Simulation summary

A (201)-oriented surface of orthorhombic AlTb₂ (space group Pnma) was studied in r2SCAN, where its surface energy equals 1.2 J/m². Within HSE06, rhombohedral CuBa₂O₂Br (space group R3̄m) is found to have a calculated least direct gap of 3.90 eV, a density of 4.76 g/cm³ and an energy above competing phases of -65 meV/atom.